HgCd2Se3 in Cc, interstitial Cd by HSE06 (remark: further charges may be stable) => (2+/+) thermodynamic transition level above the valence band edge 0.91 eV, (2+/+) thermodynamic transition level below the conduction band edge 0.02 eV, (+/0) thermodynamic transition level above the valence band edge 0.94 eV, (+/0) thermodynamic transition level below the conduction band edge 0.00 eV